formula, symmetry, method, result
AgZnInF6, P-31c, r2SCAN, volume 15 Å³/atom
TiNbMn, #74, r2SCAN, wavelength (dip in reflectance) 440 nm; reflectance (dip in reflectance) 53 %
Ta5Cu, #65, r2SCAN, permittivity at 633 nm (ε1) -7.3; permittivity at 633 nm (ε2) 20
Co2Ir, #71, r2SCAN, states at the Fermi level per eV per atom of its element (Co 3d) 0.79; states at the Fermi level per eV per atom of its element (Ir 5d) 0.55
Pd5Se4, P21/c, r2SCAN, bulk modulus 110 GPa
Na3Y3NpTe8, #166, r2SCAN+rVV10, field gradient Vzz (Na) -0.046 ×10²¹ V/m²; field gradient's asymmetry (Na) 0.15; quadrupole coupling size (Na) 0.116 MHz; highest NQR line (Na) 0.058 MHz; field gradient Vzz (Y) 0.33 ×10²¹ V/m²; field gradient's asymmetry (Y) 0.15
IrAsTe4, P2/m, r2SCAN+rVV10, "electrons per atom (filled shells, Te 5s) 1.9; band centre from the Fermi level (filled shells, Te 5s) -11.60 eV; electrons per atom (filled shells, Te 5p) 4.0; band centre from the Fermi level (filled shells, Te 5p) -3.43 eV"
Hf4CuC2S, #187, r2SCAN, nearest neighbours (Hf–C) 2.27 Å; nearest neighbours (Hf–S) 2.64 Å; nearest neighbours (Hf–Cu) 2.80 Å